Calculations on LiFeF6 [P312] with r2SCAN yield a net magnetization of 0.38 μB/atom.
Calculations on Co5In [P-62m] with r2SCAN yield a cell volume per atom of 12.4 Å3/atom.
Calculations on Zr2Zn3Ge [Pmm2] with N12 yield a cell volume per atom of 16.7 Å3/atom.
With PBEsol, we obtain for Ti3MoSi2Ge2 [Pmm2] (remark: without LO-TO splitting) a highest optical phonon frequency at Γ of 403 cm^-1.